{"formula": "reaction Ru(PhEt)(chd)* → Ru(cyclo[CH2CHCHCHCHCH])(PhEt)* + H* on Ru(0001) precovered with 10.1 H per nm²", "case": "1.59 nm² cell, PhEt: ethylbenzene, chd: 1,3-cyclohexadiene", "xc": "optB88-vdW//rev-vdW-DF2", "remark": "the same calculation in rev-vdW-DF2 missed its lab check on clean surfaces' barriers; the search may have missed a lower arrangement of the layer; any barrier to entering the layer is left out", "apparent activation energy relative to the gas-phase reactant [eV]": -0.47}
{"formula": "single interstitial Co atom in a-GeSe2", "case": "Fermi level in the centre of the gap", "xc": "PBEsol on r²SCAN geometries", "remark": "not checked against measurements; a learned potential made the glass; the guest binds to a flaw of the glass in some cells; this method may prefer other sites", "minimum-energy charge state q [e]": 0.00}
{"formula": "wurtzite Al0.75Sc0.25N with Y on 8.33% of the cation sites", "case": "(0001) film at -1% biaxial strain, one quasi-random Al32Sc12Y4N48 cell, single domain", "xc": "r²SCAN+rVV10", "remark": "not checked against measurements", "piezoelectric stress coefficient e33 [C m⁻²]": 2.12, "piezoelectric stress coefficient e31 [C m⁻²]": -0.76, "piezoelectric stress coefficient e15 [C m⁻²]": -0.39, "piezoelectric stress constant e31,f of a clamped thin film [C m⁻²]": -1.89}
{"formula": "monoclinic HfO2", "sg": "P21/c", "case": "N on O's site, charge +2, spin 1/2, on the O site with 3 Hf at a mean 2.08 Å, about C1 symmetry, nucleus: O with 3 Hf at 2.06 to 2.15 Å, 2.6 Å from the atom with the most spin", "xc": "r²SCAN on HSE06 geometries", "spin density integrated over the atom's Voronoi cell [electrons]": 0.037}
{"formula": "trimethylsiloxy-functionalized α-cristobalite SiO2(101) (2.4 OSiMe3 and 2.4 OH per nm²) with adsorbed C2H4", "case": "undissociated, 0.61 molecules/nm²", "xc": "r²SCAN+rVV10", "remark": "one of several forms of this termination", "minimum non-bonding separation of adsorbate H from surface O [Å]": 2.55, "largest change in d(C–C) from the free to the adsorbed molecule [Å]": 0.002, "largest change in C–H bond distance upon adsorption [Å]": 0.002}
{"formula": "TiO2 in the rutile structure", "case": "(110) film at +0.5% biaxial strain, space group Imma, the ideal rutile cell's axes a ≤ b", "xc": "PBEsol on r²SCAN+rVV10 geometries", "remark": "not checked against measurements; its symmetry isn't settled", "average titanium Born charge along a [e]": 6.22, "mean Born charge of titanium in the b direction [e]": 6.22, "mean Born effective charge Z*_cc of Ti [e]": 7.61, "average oxygen Born charge along a [e]": -3.11, "mean Born charge of oxygen in the b direction [e]": -3.11, "mean Born effective charge Z*_cc of O [e]": -3.81}
{"formula": "gas-phase dissociation OtBu → Me2CO + CH3", "case": "parent molecule: tert-butoxyl radical", "xc": "ωB97M-V//ωB97X-D3(BJ)", "remark": "not checked against measurements", "D_0 [eV]": 0.11}
{"formula": "Ni(cyclo[CCHCHCHCH])(NO) adsorbed on Ni-terminated δ-Ni2Si(100) (axes b < a < c)", "xc": "rev-vdW-DF2", "length of the Ni–N bond in the adsorbed state [Å]": 1.78, "length of the N–O bond in the adsorbed state [Å]": 1.20}